When the aqueous equilibrium [TiF2(H2O)4]⁺ + F⁻ ⇌ [TiF3(H2O)3] + H2O is calculated with ωB97M-V/SMD//B3LYP-D4 with 12 explicit outer waters (remark: this method missed its lab check; the method's mean absolute error on like measurements is 1.8 log units), the log K for binding at 25 °C is 1.2 and the standard-state reaction Gibbs free energy (25 °C) is -6.6 kJ mol⁻¹.
We ran r²SCAN-D4/SMD//B3LYP-D4 with no outer waters on the aqueous equilibrium [In(H2O)6]³⁺ + C6H12NO4⁻ ⇌ [In(C6H12NO4)(H2O)3]²⁺ + 3 H2O (ligand, in any protonation state: bicinate) (remark: the same calculation in ωB97M-V/SMD missed its lab check; the method's mean absolute error on like measurements is 8.8 log units) and found that its log K for binding at 25 °C is 21.7.
When the formation of [In(C3H11N2)(OH)(H2O)4]³⁺ from [In(H2O)6]³⁺ and C3H10N2 in water with loss of H2O (ligand, in any protonation state: 1,3-diaminopropane) is calculated with LC-ωPBE-D3(BJ)/SMD//B3LYP-D4 with no outer waters (remark: the same calculation in ωB97M-V/SMD missed its lab check; the method's mean absolute error on like measurements is 8.8 log units), the log K for binding at 25 °C is 16.6.
We ran r²SCAN-D4/SMD//B3LYP-D4 with no outer waters on the displacement of one H2O from [Ru(H2O)6]²⁺(aq) by CH2N5⁻(aq) to form [Ru(CH2N5)(H2O)5]⁺(aq) (ligand, in any protonation state: 5-aminotetrazolate) (remark: the same calculation in ωB97M-V/SMD missed its lab check; the method's mean absolute error on like measurements is 8.8 log units) and found that its log K for binding at 25 °C is 17.3.
When the aqueous equilibrium [Ni(H2O)6]²⁺ + C2H7NO ⇌ [Ni(C2H7NO)(H2O)4]²⁺ + 2 H2O (ligand, in any protonation state: ethanolamine) is calculated with ωB97M-V/SMD//B3LYP-D4 with 12 explicit outer waters (remark: this method missed its lab check; the method's mean absolute error on like measurements is 1.8 log units), the log K for binding at 25 °C is 6.8 and the standard-state reaction Gibbs free energy (25 °C) is -38.7 kJ mol⁻¹.
We ran r²SCAN-D4/SMD//B3LYP-D4 with 12 explicit outer waters on [Ni(H2O)6]²⁺(aq) + C2H3N3(aq) ⇌ [Ni(C2H3N3)(H2O)5]²⁺(aq) + H2O (ligand, in any protonation state: 1,2,4-triazole) (remark: the same calculation in ωB97M-V/SMD missed its lab check; the method's mean absolute error on like measurements is 1.9 log units) and found that its log K for binding at 25 °C is 4.7.
When the ligand exchange [Sr(H2O)9]²⁺ + SO4²⁻ ⇄ [Sr(SO4)(H2O)7]⁰ + 2 H2O in aqueous medium (ligand, in any protonation state: sulfate) is calculated with ωB97M-V/SMD//B3LYP-D4 with no outer waters (remark: this method missed its lab check; the method's mean absolute error on like measurements is 8.1 log units), the log K for binding at 25 °C is 6.3 and the standard-state reaction Gibbs free energy (25 °C) is -35.8 kJ mol⁻¹.
We ran ωB97M-V/SMD//B3LYP-D4 with 12 explicit outer waters on [Ru(NH2OH)(H2O)5]²⁺(aq) + NH2OH(aq) ⇌ [Ru(NH2OH)2(H2O)4]²⁺(aq) + H2O (ligand, in any protonation state: hydroxylamine) (remark: this method missed its lab check; the method's mean absolute error on like measurements is 1.8 log units) and found that its log K for binding at 25 °C is 7.2 and its standard-state reaction Gibbs free energy (25 °C) is -41.3 kJ mol⁻¹.